Calculated properties

## cesium barium phosphide (CsBaP) (P4/nmm)
HLE16 results
average electronic part of the relative permittivity: 4.660
long-wavelength refractive index n∞ averaged over polarisation directions: 2.159